Computed values

scalar-relativistic r²SCAN gives an isolated neutral Zr–Au atom pair (for the lowest-energy unrestricted determinant found) a ⟨S²⟩(R = 0.8 Å) of 0.77, a ⟨S²⟩(R = 0.9 Å) of 3.77, a ⟨S²⟩(R = 1 Å) of 3.77, a ⟨S²⟩(R = 1.1 Å) of 3.77, a ⟨S²⟩(R = 1.2 Å) of 3.77 and a ⟨S²⟩(R = 1.3 Å) of 3.76.

PBEsol ΔSCF on r²SCAN+rVV10 geometries gives a C atom (in C4H12NSi; bonded to 3 H and Si; one of 2 alike) of reacted SiMe3(NMe2) (split into C4H12NSi (on Ga and N) and CH3 (on Ga)) on pristine GaN(101̄0) (surface coverage 1.01 nm⁻²) (remark: not checked against measurements; other products may be lower) an E_B(C 1s) − E_B(C 1s of C bonded to 3 H and one Si in SiMe3(NMe2) gas) of -0.35 eV.

r²SCAN predicts that an O atom (bonded to 2 In and 1 Zn; 3.75 Å from the defect) at interstitial H (charge -1; as a hydroxyl; nearest metals Ga at 2.5 Å, In at 2.5 Å, Ga at 2.6 Å, Ga at 3.0 Å and Ga at 3.0 Å) in amorphous In-Ga-Zn-O (In:Ga:Zn = 2:3:1) (remark: not checked against measurements; a learned potential made the glass; it may ionize in a larger cell; metals trap two of the electrons, and in HSE06 such forms are almost never as stable as charge +1; without the cell's charged background, about 0.2 eV higher per unit of positive charge; with the core hole its sign may differ) has an initial-state oxygen 1s core-electron binding energy minus its mean value in the film without defects of -0.69 eV and a change in the atom's initial-state O 1s binding energy on introducing the defect of -0.02 eV.

ωB97X-D3(BJ) predicts that the precursor complex in the gas-phase ligand metathesis of MoCl₄ with Si₂H₆ giving MoHCl₃ and SiH₃SiH₂Cl (triplet spin state) has a Mo–Cl distance (bond broken in the reaction) of 2.25 Å, a Mo-Cl Mayer bond order (bond broken by the reaction) of 1.06, a Si–H distance (bond broken in the reaction) of 1.51 Å, a Si-H Mayer bond order (bond broken by the reaction) of 0.68, a distance between the Mo and H atoms that become bonded in the reaction of 1.99 Å and a Mayer bond order (MBO) of the Mo–H bond created during the reaction of 0.24.

CCSD(T)//ωB97X-D3(BJ) gives gaseous InMeF (name: fluoro(methyl)indium) (remark: not checked against measurements) a vertical ionization energy of 8.17 eV, an adiabatic ionization potential of 7.20 eV, a vertical electron affinity of 1.64 eV, an EA (adiabatic) of 1.96 eV and a first VDE of the corresponding monoanion of 2.13 eV.

rev-vdW-DF2//r²SCAN+rVV10 gives the reaction RuCp2 → Ru(C5H5)* + C5H5* (dissociative adsorption) on bare Rh(111) facet (0.99 nm² surface cell) (remark: r2SCAN+rVV10 missed its lab check on barriers; a barrierless path may exist; a higher saddle may lie on the way; a lower path may exist; crowded by its periodic images; its electronic state is in doubt; r2SCAN+rVV10's magnetism here may be an artefact; the saddle covers only a later part of the step; the saddle may be that of another motion) an E_act, measured from the start of the reaction coordinate of 0.10 eV, an E_TS − E(separated reactants) of -1.52 eV, a reverse reaction barrier of 0.89 eV and an overall activation energy, largest rise from any state to a later one of 0.10 eV.

r²SCAN+rVV10 gives a shorted capacitor of tetragonal (P4mm) BaTiO3 (001) between SrO-ended SrRuO3(001) electrodes (17 cation planes thick, ending in TiO2, cubic perovskite SrRuO3 strained to fit the film, abrupt single-domain model, with Hf in place of all the outermost cations at its top interface, polarized toward the top interface, at the interface that the polarization points toward) (remark: not checked against measurements) a density of atomic contacts across the interface between film-side Hf and electrode-side O of 6.4 per nm², a minimum distance between Hf in the film and O in the electrode of 2.01 Å, a ⟨d⟩ of Hf(film)–O(electrode) contacts of 2.01 Å, a density of atomic contacts across the interface between film-side O and electrode-side Sr of 25.4 per nm², a minimum distance between O in the film and Sr in the electrode of 3.04 Å and a ⟨d⟩ of O(film)–Sr(electrode) contacts of 3.04 Å.

PBE0-D3(BJ)//ωB97X-D3(BJ) gives CoI(CO) → CoI + CO (gas phase) (remark: not checked against measurements) a bond strength (BDE, 0 K) of 1.89 eV.

r²SCAN ΔSCF on r²SCAN+rVV10 geometries predicts that a Mo atom (in ClMoO2; bonded to 2 O and Cl, and to 2 O of the surface) of the adsorbed product of the step O-H* + MoO2Cl2 → O-MoO2Cl* + HCl on hydroxylated (1̄11) surface of monoclinic ZrO₂ with 4.5 bridging OH groups per nm² (surface coverage 0.75 nm⁻²) (remark: its lab check passed, but had no case like this; its calibration, in a metal, may not carry over; the product may have lower forms; less sure, as electrons probably drifted into a level that the hole pulls down; functionals disagree widely; less sure for a transition metal in a compound) has a Mo 3d5/2 BE (vs. E_vac of the adsorbate-free surface, one-point calibration to experiment) of 237.30 eV.

GGA-PBEsol gives anatase TiO2 with 1 La for Ti and 1 Ta for Ti in 8 formula units (lowest arrangement found, stress-free, space group P1, the ideal anatase cell's axes a ≤ b, single domain at 0 K and fixed strain) (remark: the same calculation in r2SCAN+rVV10 missed its lab check; the cell is polar, so this may be a frozen ferroelectric's response) an orientationally averaged static dielectric constant of 42.0, an ε_s along a of 51.2, a total (electronic + ionic) dielectric constant along b of 47.1 and a static dielectric constant along c of 27.7.

ωB97X-D3(BJ) predicts that gaseous TiCl2(OtBu)⁺ (singlet, cation of: (tert-butoxo)dichlorotitanium) has a q_Hirshfeld(Ti) of 0.83 e, a Hirshfeld partial charge on each chlorine atom of -0.02 e and a net charge on the t-BuO group from Hirshfeld population analysis of 0.21 e.

r²SCAN+rVV10 predicts that La on Ge's site in alpha-GeTe (R3m) has a Bader charge of the La atom in charge state +1 of 1.67 e.

r²SCAN predicts that an O atom (bonded to 3 Ga; 3.32 Å from the defect) at an O vacancy holding one H (charge +1; as H on metal; the missing O was bonded to 2 Ga and 1 Zn; nearest metals Ga at 1.8 Å, Zn at 1.9 Å, Ga at 2.6 Å, Ga at 2.7 Å and Ga at 3.7 Å) in amorphous In-Ga-Zn-O (In:Ga:Zn = 2:1:1) (remark: such values missed their lab check; a learned potential made the glass) has an oxygen-17 quadrupolar coupling C_Q of 5.90 MHz and a quadrupolar asymmetry parameter η_Q of 0.70.

PBEsol + Boltzmann transport with a constant relaxation time predicts that BaCu (P63/mmc) (r2SCAN structure) (remark: the same calculation in r2SCAN missed its lab check on Hall coefficients for a constant mean free path; without dispersion, so weakly bound layers or chains may lie too far apart; a component's sign depends on the scattering that is assumed) has a low-field ordinary Hall constant at 295 K for a field applied along the a direction (positive if hole-like) of -1.39 ×10⁻¹⁰ m³/C, a low-field ordinary R_H (295 K, H ∥ c) of -3.17 ×10⁻¹⁰ m³/C and a directionally averaged low-field Hall coefficient R_0 at T = 295 K of -1.98 ×10⁻¹⁰ m³/C.

r²SCAN predicts that In2O3 (Ia-3) with Ta on 6.25% of the In sites (1.9×10²¹ cm⁻³) (periodic array of neutral dopants, site beside 6 O, at the undoped r2SCAN lattice, site symmetry 2, no spin-orbit coupling) (remark: not checked against measurements; another form is close in energy, and other methods may prefer it; its carriers just fill a band of the ordered array, and might be free in a random alloy) has a mean energy of the second-lowest Ta d level in the conduction band (above the valence band edge) of 4.80 eV, a bottom of the second-lowest Ta d level in the conduction band (above the valence band edge) of 4.42 eV, a top of the second-lowest Ta d level in the conduction band (above the valence band edge) of 5.51 eV, a filling of the second-lowest Ta d level in the conduction band of 0.0 % and a share on Ta of the second-lowest Ta d level in the conduction band of 49 %.

ωB97M-V/C-PCM//B3LYP-D4 with no outer waters predicts that the complexation reaction [Si(OH)₄] + C₆H₈O₇ ⇌ [Si(C₆H₆O₇)(OH)₂(H₂O)] + H₂O in aqueous medium (ligand, in any protonation state: citrate) (remark: not checked against measurements, and ωB97M-V/SMD's mean absolute error on binding constants is 8.1 log units) has a common logarithm of the reaction equilibrium constant at 25 °C of -4.2.

r²SCAN+rVV10//rev-vdW-DF2 gives RuO₄* → RuO₃* + O* on Ru(0001) with 9.8 × 10¹⁴ O atoms/cm² present beforehand (surface cell area 1.02 nm²) (remark: this method puts whole depositions too far uphill) a reaction energy at infinite separation of the adsorbed species of -1.12 eV.

r²SCAN + SOC predicts that NaTl-type LiCd (Fd3̄m, #227) (relaxed using the r2SCAN functional) has a v_F (Fermi-surface average) of 11.4 ×10⁵ m/s.

a collision-limit estimate on ωB97M(2)//PBE0-D3(BJ) gives the gas-phase reaction [Mo(OiPr)4]2 → 2 Mo(OiPr)4 (remark: not checked against measurements; a ground state's spin is unsure) an upper bound on log10(k∞/s⁻¹) at 200 °C of 0.7, an upper bound on log10(k∞/s⁻¹) at 300 °C of 4.5 and an upper bound on log10(k∞/s⁻¹) at 400 °C of 7.1.

r²SCAN predicts that interstitial H in amorphous Ga-Zn-O with an Ga/Zn atomic ratio of 5/1 (realization no. 6 of the 174-atom cell) (remark: a learned potential made the glass; the activation energy is too high, to judge by measurements) has an E_m (long-range, from the deepest site), q = +1 of 1.87 eV.

HSE gives fluorine at the carbon position neighboring a silicon vacancy in 4H-SiC (hk configuration, Si(h) and C(k) sites, total magnetic moment 1 μ_B for q = +2 and 2 μ_B for q = +1) (remark: may be a broken-symmetry spin state) a ΔQ in the one-dimensional configuration coordinate diagram (+2/+1) of 0.75 amu^½ Å and a maximum atomic displacement between charge states +2 and +1 of 0.08 Å.

LAK with a full core hole on r²SCAN geometries predicts that an O atom (of a hydroxyl; neighbours Zn at 1.96 Å (which has 4 O), Zn at 2.14 Å (5 O), Ga at 2.30 Å (6 O); H at 0.983 Å; 0.98 Å from the defect) at interstitial H (charge +1; as a hydroxyl; nearest metals Ga at 2.5 Å, Zn at 2.5 Å, Zn at 2.7 Å, Ga at 2.8 Å and Ga at 3.0 Å) in amorphous InGaZnO₄ (convolved with a 1 eV broadening function, energies calibrated on the observed peak of ZnO) (remark: such values missed their lab check; a learned potential made the glass; includes a lasting rearrangement of the glass) has an oxygen K-edge XAS onset (0.25 Mb cross-section threshold) of 533.59 eV, an O K-edge XAS centroid (528–548 eV) of 539.47 eV, a X-ray absorption peak energy E_p (O K edge, 1st of 2 peaks) of 536.5 eV and an O K-edge absorption peak energy (2nd of 2 peaks) of 538.8 eV.

PBE0-D3(BJ)//ωB97X-D3(BJ) predicts that the product complex for the gas-phase ligand-exchange reaction In(CH₃)₃ + SiH₂I₂ → In(CH₃)₂I + SiH₂ICH₃ (spin singlet) (remark: not checked against measurements) has a H(298 K) − ΣH(free reactants, 298 K) of -149.9 kJ mol⁻¹.

r²SCAN predicts that indium-vacancy–hydrogen complex near the interface of an amorphous HfO₂ film on amorphous In₂O₃ (at a depth of 3.0 Å in amorphous In₂O₃ from interface 1) (remark: one site in one model; the glass itself may hold the carrier; includes a wider rearrangement of the stack; the same calculation in HSE06 missed its lab check) has a (+4/-1) charge transition level above the a-In₂O₃ VBM of 0.15 eV and a (-1/-2) charge transition level above the a-In₂O₃ VBM of 0.64 eV.

rev-vdW-DF2 on r²SCAN+rVV10 geometries gives one Bi atom on suspended graphene with a V2 defect whose 4 dangling-bond atoms are exchanged alternately for N and O (remark: not checked against measurements; the highest hop lies on one face, not in the crossing) an out-of-plane migration barrier through the layer from the landing site of 1.33 eV.

PBEsol ΔSCF on HSE06 geometries gives an O atom (bonded to 2 Si at 1.63 to 1.71 Å and 2 La at 2.85 to 3.13 Å; 1.2 Å into the amorphous SiO2 from the interface) in a stack of amorphous La2O3 on amorphous SiO2 (remark: atoms' shifts narrowly missed their lab check; one small model of the interface; includes this model's interface dipole) a ΔE_B(O 1s) referenced to the average line position inside the a-La₂O₃ layer of 3.27 eV, an initial-state contribution to the O 1s core-level shift relative to the mean line inside the amorphous La₂O₃ of 1.71 eV and a core-hole screening contribution to the O 1s shift with respect to the average line in the interior of the amorphous La₂O₃ of 1.56 eV.

HSE06-D3(BJ) on r²SCAN+rVV10 geometries gives 3-layer MoSe₂ with AbA BcB CaC stacking (anion positions in capital letters, lowest atomic plane first) (remark: not checked against measurements) a potential step ΔV (upper minus lower vacuum) of -94.5 mV and a 2D electric polarization along the upward surface normal of -0.837 pC/m.

rev-vdW-DF2 predicts that the reaction Ir(EtCp)(cod)* → Ir(cyclo[C(CHCH3)CHCHCHCH])(cod)* + H* on Ir(111) precovered with 0.6 (EtCp) per nm² (1.61 nm² cell, cod: 1,5-cyclooctadiene) (remark: this method missed its lab check on clean surfaces' barriers; any barrier to entering the layer is left out) has a transition-state energy relative to the gas-phase reactant of -0.49 eV.

HSE06+rVV10 on r²SCAN+rVV10 geometries gives Sn (single atom) / free-standing pristine 1L 1T-SnS₂ (as-landed position, N_sheet = 48 with PBC) an E_HOMO vs. vacuum level on the side with the atom of -5.19 eV and an ε_LUMO relative to E_vac on the atom's side of -4.49 eV.

r²SCAN ΔSCF on r²SCAN+rVV10 geometries predicts that a Br atom (in Br3Hf; bonded to Hf) of the adsorbed product of the step O-H* + HfBr4 → O-HfBr3* + HBr on hydroxylated monoclinic HfO₂ (1̄11) facet with 2.3 terminal OH and 2.3 μ-OH groups per nm² (surface coverage 0.76 nm⁻²) (remark: its lab check passed, but had no case like this; the product may have lower forms) has a Br 3d5/2 BE (vs. E_vac of the adsorbate-free surface, one-point calibration to experiment) of 73.98 eV.

RPBE//r²SCAN+rVV10 gives the ligand transfer F* + BCl3 → Cl* + BFCl2, which hands Cl to the added Al atom (originally bonded to 5 F; already with 2 Cl in place of as many F) on alpha-AlF₃ (011̄2) slab with one surplus AlF₃ formula unit on the surface (1.92 nm² surface cell) (remark: not checked against measurements; other bonds change too; the product has a lower form) a net reaction energy including product desorption, relative to the separated reactants of 0.30 eV and a product desorption energy of -0.48 eV.

transition-state theory on r²SCAN+rVV10 predicts that the etch step HF(g) → F (on 1 W) + H (on 1 O) (HF splitting its H-F bond, starting over W and O) on m-WO₃(001), clean surface (1.08 nm² surface cell) (remark: not checked against measurements) has a log10 of the rate per vacant site in s⁻¹ for barrier crossing from the gas phase, 1 Torr and 250 °C of 4.8, a log10 of the rate per vacant site in s⁻¹ for barrier crossing from the gas phase, 1 Torr and 600 °C of 3.8, a log10 of the unimolecular rate constant in s⁻¹ at 25 °C, adsorbed state to transition state of 3.6, a log10 of the unimolecular rate constant in s⁻¹ at 250 °C, adsorbed state to transition state of 7.6 and a log10 of the unimolecular rate constant in s⁻¹ at 600 °C, adsorbed state to transition state of 9.7.